| compound | space group | system | method | remark | result |
|---|---|---|---|---|---|
| Sr3B2S6 | C2/c | F substitutional on S, site 8f at 0.22 0.31 0.78, in the growth that favours it most | r2SCAN with HSE06 band edges | - | formation energy in the +1 charge state with the Fermi level at the valence band maximum -0.43 eV; formation energy in the 0 charge state with the Fermi level at the valence band maximum 1.97 eV; formation energy in the -1 charge state with the Fermi level at the valence band maximum 5.22 eV |
| berlinite-type gallium phosphate | - | Li at an interstitial site, in the growth that favours it most | r2SCAN with HSE06 band edges | further charges may be stable | formation energy in the +1 charge state with the Fermi level at the valence band maximum -3.31 eV; formation energy in the 0 charge state with the Fermi level at the valence band maximum 1.73 eV |
| MgSiAsP | Cc | Si vacancy, in the growth that favours it most | r2SCAN with HSE06 band edges | further charges may be stable | formation energy in the -3 charge state with the Fermi level at the valence band maximum 8.09 eV; formation energy in the -4 charge state with the Fermi level at the valence band maximum 10.15 eV |
| Bi3TaO7 | P-1 | Ta on the Bi site, site 2i at 0.49 0.01 0.76, in the growth that favours it most | r2SCAN with HSE06 band edges | - | formation energy in the +2 charge state with the Fermi level at the valence band maximum -3.14 eV |
| barium trimolybdate | P2_1/c | N substitutional on O, site 4e at 0.37 0.12 0.11, in the growth that favours it most | r2SCAN with HSE06 band edges | - | formation energy in the +3 charge state with the Fermi level at the valence band maximum -1.79 eV; formation energy in the +2 charge state with the Fermi level at the valence band maximum 0.08 eV; formation energy in the 0 charge state with the Fermi level at the valence band maximum 4.32 eV; formation energy in the -1 charge state with the Fermi level at the valence band maximum 6.19 eV |
| 6H-zinc sulfide | P6_3mc | Li substitutional on Zn, site 2a at 0 0 0, in the growth that favours it most | r2SCAN with HSE06 band edges | further charges may be stable | formation energy in the +1 charge state with the Fermi level at the valence band maximum 1.40 eV; formation energy in the -1 charge state with the Fermi level at the valence band maximum 1.53 eV |
| BaB2Se4 | Cc | Be on B's site, site 4a at 0.08 0.48 0.91, in the growth that favours it most | r2SCAN+rVV10 with HSE06 band edges | further charges may be stable | formation energy in the 0 charge state with the Fermi level at the valence band maximum 0.95 eV; formation energy in the -1 charge state with the Fermi level at the valence band maximum 1.62 eV |
| YAgSe2 | P212121 | interstitial Ag, in the growth that favours it most | r2SCAN with HSE06 band edges | - | formation energy in the +1 charge state with the Fermi level at the valence band maximum -0.35 eV; formation energy in the 0 charge state with the Fermi level at the valence band maximum 1.65 eV; formation energy in the -1 charge state with the Fermi level at the valence band maximum 3.83 eV |